First-principles data

Rh4Ni (I4/m) by HSE06 => density of states within about 0.2 eV of the Fermi level 1.040 states/eV per atom
trigonal C6 Ti5 Zr1 (P-3m1), vanadium-on-Ti substitution (site 1 of 3), 20% V by r2SCAN => lattice constant a 3.089 Å, lattice constant c 15.10 Å, mean distance from the doped site to its 6 nearest neighbours 2.125 Å, change in volume per atom -2.210 %
hexagonal Al3 Zn4 (P6_3/m) by HLE17 => density of states within about 0.4 eV of the Fermi level 0.339 states/eV per atom
hexagonal Al6 Co2 Cu2 Hf6 Pd1 Rh1 (P-6) by MACE-MPA-0 (machine-learned potential) => elastic constant C44 93.17 GPa, highest zone-centre vibration of the computed cell 321.4 cm⁻¹, energy of mixing from Hf3RhCoCuAl3 and Hf3PdCoCuAl3 in the P-6 structure -0.720 meV/atom, Poisson's ratio (Hill average) 0.330, longitudinal speed of sound in a polycrystal 4.803 km/s, transverse speed of sound in a polycrystal 2.417 km/s
triclinic Bi2 Sb3 Te1 Y6 (P-1), In-on-Sb substitution (In_Sb) (site 1 of 2), 1 in 9 by PET-MAD-S 1.6 (machine-learned potential) => substitution energy 2.30 eV
M-yttrium tantalate (C2/c), Al-on-Ta substitution (Al_Ta), 1 in 4 by PBEsol => net spin moment of the cell 2 μB, largest spin moment on one atom 0.457 μB
monoclinic Al4 Ga1 In1 Sb6 (Cm) by PET-OMAD-S (machine-learned potential) => shear modulus (Hill average) 27.39 GPa, Young's modulus (Hill average) 69.46 GPa, Poisson's ratio (Hill average) 0.268, Vickers hardness (empirical estimate) 4.136 GPa, longitudinal speed of sound in a polycrystal 4.269 km/s, transverse speed of sound in a polycrystal 2.404 km/s
tetragonal Co4 In5 Ni1(110) surface (P4/mmm), 4.4 Å film by HSE06 => theoretical band gap 0.00 eV
monoclinic Pb6 S1 Se5 (C2/m) by GFN1-xTB (tight binding) => highest zone-centre vibration of the computed cell 253.1 cm⁻¹
monoclinic Hf3 S7 Se1 Zr1 (Pm), vanadium-on-Hf substitution (site 2 of 3), 1 in 6 by rVV10 => substitution energy 2.81 eV
orthorhombic Au1 Cu3 (Pmmm), neutral Au-on-Cu antisite (Au_Cu) (next to 4 Au and 8 Cu), 32-atom cell, Au-rich by PBEsol => defect formation energy 0.14 eV
tetragonal Ge1 La1 P1 Pd1(100) surface (P4/nmm), 10.4 Å film by HSE12s => theoretical band gap 0.00 eV
Sc3BC3 (P4/mmm), (110) surface, 9.3 Å film by SevenNet-l3i5 (machine-learned potential) => surface energy 1.10 J/m²
tetragonal Ba1 Se4 Ti1 Zn1(100) surface (P4/nbm), 8.1 Å film by PBEsol => ionization potential 5.85 eV
tetragonal Cu1 Fe1 Pd2 (P4/mmm) by PBEsol => elastic constant C12 107.5 GPa, elastic constant C13 168.2 GPa, elastic constant C33 231.4 GPa, elastic constant C44 107.8 GPa, largest spin moment on one atom 2.996 μB, Poisson's ratio (Hill average) 0.336
BaGeAs, (11-20) film, about 9 Å thick, with Sb for the outermost As by r2SCAN => work function 3.24 eV
tetragonal Hf2 La2 O5 Se2(101) surface (I4/mmm), 4.0 Å film by r²SCAN+rVV10 => electron affinity 2.30 eV
tetragonal Pd2 Sr1 Zr1 (P4/mmm) by PBEsol => energy of formation -0.60 eV per atom
orthorhombic Cd3 Mg2 Se2 Te3(010) surface (Imm2), 6.7 Å film by PBEsol => ionization potential 5.46 eV
1T-platinum(IV) sulfide by TASK => hole mass (harmonic mean over directions) 1.231 m_e
Ni3Al2 (Fdd2), Pd substituting for Ni (site 1 of 2), 1 in 18 by BEEF-vdW (remark: doubtful: it includes the strain energy of another functional's geometry) => substitution energy -0.16 eV
orthorhombic Co1 Ge1 Ti1 (Pnma), Si-on-Ge substitution (Si_Ge), 1 in 8 by HSE06 => substitution energy -0.62 eV
monoclinic Ag2 Ga1 Mg2 Y2 (Cm) by PBEsol => volume 21.3 Å³ per atom
Rb2CoNi2S4 (Fmmm), neutral Ni-on-Co antisite, 36-atom cell, from the pure elements by HSE06 (remark: doubtful: it includes the strain energy of another functional's geometry) => defect formation energy -0.23 eV